compound  space group  system  theory  remark  result
double perovskite Sr$_2$ZnMoO$_6$  I4/m, no. 87  molybdenum vacancy (V$_\text{Mo}$)  r²SCAN with HSE06 band edges  -  transition level (4+/3+) above E$_v$ 0.84 eV; transition level (4+/3+) below E$_c$ 2.80 eV; transition level (2−/6−) above E$_v$ 2.28 eV; transition level (2−/6−) below E$_c$ 1.37 eV
orthorhombic LaPtGa$_2$Al  Imm2, no. 44  (001) surface, La termination above Ga  DFT (r2SCAN)  -  workfunction 2.56 eV
Ta$_2$V$_{0.25}$Co$_{0.75}$O$_6$  P4$_2$/mnm, no. 136  random solid solution  r²SCAN+U  -  E$_{mix}$ 0.1 meV atom⁻¹; interaction parameter Ω 0.003 eV per shared site; spin magnetisation per atom 0.00 μB per atom; ρ 8.25 g/cm^3; relative volume of mixing ΔV$_{mix}$/V$_{Vegard}$ 0.0 %
orthorhombic BaZnGa$_2$Si  Imm2, no. 44  (101) surface, a half-occupied layer of Ba termination above Zn and, on the other side, a half-occupied layer of Ba termination above Ga  DFT (r2SCAN)  -  average surface energy 0.83 J/m²; tensile surface stress averaged over both faces and all in-plane directions 1.4 N/m
double perovskite Ba$_2$DySbO$_6$  -  substitutional magnesium impurity at the dysprosium site (Mg$_\text{Dy}$), in the growth regime where the defect forms most readily  r²SCAN with HSE06 band edges  -  defect formation energy ΔH$_D$,q (q = +2, E$_F$ = E$_V$) -0.26 eV; defect formation energy ΔH$_D$,q (q = 0, E$_F$ = E$_V$) 0.92 eV; defect formation energy ΔH$_D$,q (q = -1, E$_F$ = E$_V$) 1.76 eV
rhombohedral Co$_2$Ir$_3$  R-3m, no. 166  (01-12) surface, Ir termination above Co, Ir and Co  DFT (r2SCAN)  -  surface formation energy 2.58 J/m²
trigonal ordered Cd$_{0.5}$Zn$_{0.5}$Se  P3m1, no. 156  (10-10) surface, CdSe termination above ZnSe, from the bulk band edges  hybrid DFT (HSE06)  -  valence band maximum below the vacuum level 5.99 eV
Ag2HgGeS4  I-42m  F on S's site, in the growth that favours it most  r²SCAN with HSE06 band edges  -  defect formation energy ΔH$_D$,q (q = +1, E$_F$ = E$_V$) -0.19 eV; defect formation energy ΔH$_D$,q (q = 0, E$_F$ = E$_V$) 1.02 eV; defect formation energy ΔH$_D$,q (q = -1, E$_F$ = E$_V$) 2.71 eV
ThAu2Ge2  I4/mmm  (101) surface, ending in Au over Ge and, on the other side, ending in Th over Au  DFT (r2SCAN)  -  average surface energy 0.86 J/m²; tensile surface stress averaged over both faces and all in-plane directions 0.8 N/m
rhombohedral AgIrF$_6$  R-3, no. 148  (01-12) surface, F termination above 2 F, from the bulk band edges  hybrid DFT (HSE06)  -  valence band maximum below the vacuum level 8.45 eV
Hf$_{0.257}$Zr$_{0.743}$S$_2$  P-3m1, no. 164  random solid solution  r²SCAN+rVV10  -  formation enthalpy -1.80 eV per atom
orthorhombic Ti$_3$Sn$_2$O$_{10}$  Cmm2, no. 35  (110) surface, 5 O termination above Ti$_2$Sn$_3$, from the bulk band edges  hybrid DFT (HSE06)  -  valence band maximum below the vacuum level 8.77 eV
Hg4BeSe5  I-4  Be vacancy, in the growth that favours it most  r²SCAN+rVV10 with HSE06 band edges  further charges may be stable  defect formation energy ΔH$_D$,q (q = +4, E$_F$ = E$_V$) 1.09 eV; defect formation energy ΔH$_D$,q (q = +3, E$_F$ = E$_V$) 1.06 eV; defect formation energy ΔH$_D$,q (q = +2, E$_F$ = E$_V$) 0.85 eV; defect formation energy ΔH$_D$,q (q = 0, E$_F$ = E$_V$) 1.10 eV; defect formation energy ΔH$_D$,q (q = -2, E$_F$ = E$_V$) 1.76 eV
orthorhombic HfO$_2$  Pca2$_1$, no. 29  vacancy-mediated nitrogen diffusion on the oxygen sublattice, polar orthorhombic, charge state -1  DFT (r2SCAN)  The program warned of excitonic_instability at the lowest form or on the highest hop, so an electronic state may not be the lowest; At the highest saddle the closed shell isn't the lowest electronic state; If the spin changes on the way, to 2 unpaired electrons, the barrier in HSE06 could be as low as 3.03 eV  energy barrier for migration along [0 0 1] 2.97 eV; highest saddle-point energy for solute jumps 2.90 eV; upper limit of the migration energy within the (0 1 0) plane 3.06 eV; upper bound to the energy barrier for migration in three dimensions 3.26 eV
cubic Ru$_2$VGa  Fm-3m, no. 225  (110) surface, Ru$_2$VGa termination above Ru$_2$VGa  DFT (r2SCAN)  -  surface formation energy 2.64 J/m²
AuAsO4  C2/c  F on O's site, site 8f at 0.02 0.23 0.07, in equilibrium with the phases into which the crystal would decompose  r²SCAN with HSE06 band edges  -  ΔH$_f$ (E$_F$ = E$_{VBM}$ + E$_g$/2) 1.49 eV
monoclinic Sr$_3$ScP$_3$  P2$_1$/c, no. 14  scandium on the strontium site (Sc$_\text{Sr}$), 4e site, x = 0.31, y = 0.74, z = 0.79, in the growth limit that most favours the defect  r²SCAN+rVV10 with HSE06 band edges  further charges may be stable  ΔH$_f$ (E$_F$ = E$_{VBM}$ + E$_g$/2) 0.64 eV
wolframite InTaO$_4$  -  -  DFT (r2SCAN)  -  E_above_hull 0.0 meV atom⁻¹; cohesive energy 6.25 eV per atom; ρ 8.23 g/cm^3; formation energy E$_f$ calculated with spin–orbit coupling (SOC) -2.628 eV per atom
MgZnTeSe  R3m  Te vacancy  r²SCAN+rVV10 with HSE06 band edges  -  no. of unpaired e⁻ (charge +2) 0.00; no. of unpaired e⁻ (charge 0) 0.00; no. of unpaired e⁻ (charge -1) 1; no. of unpaired e⁻ (charge -2) 0.00
Rh2Al5  P63/mmc  (10-11) surface, ending in half a plane of Al over Al and 2 Rh  DFT (r2SCAN)  -  surface formation energy 1.76 J/m²
orthorhombic HgZn$_2$S$_3$  Fdd2, no. 43  mercury vacancy (V$_\text{Hg}$), in the growth regime where the defect forms most readily  r²SCAN with HSE06 band edges  -  ΔH$_f$ (E$_F$ = E$_{VBM}$ + E$_g$/2) 1.56 eV
hexagonal TaNb$_2$B$_6$  P6/mmm, no. 191  (10-10) surface, a half-occupied layer of TaNb$_2$ termination above 3 B  DFT (r2SCAN)  -  outward displacement of the outermost Nb atoms relative to the slab centre -0.22 Å; outward displacement of the outermost Ta atoms relative to the slab centre -0.23 Å
trigonal La$_3$N$_2$  P-3m1, no. 164  -  r²SCAN+rVV10  -  E$_{exfol}$ 90.3 meV/Å²; energy per atom required to isolate a layer from the bulk 216 meV atom⁻¹; N(E$_F$) of the monolayer 0.72 per eV per atom; monolayer work function 3.64 eV; single-layer thickness (outermost atoms, center to center) 5.71 Å
orthorhombic AgInSeS  I2$_1$2$_1$2$_1$, no. 24  (110) surface, S termination above AgIn, from the bulk band edges  hybrid DFT (HSE06)  -  E$_{vac}$ − E$_{CBM}$ 4.97 eV